When ordered InAs0.8Sb0.2 (R3m, No. 160) is calculated with DFT-r2SCAN, the formation energy from the elements is -0.35 eV/atom.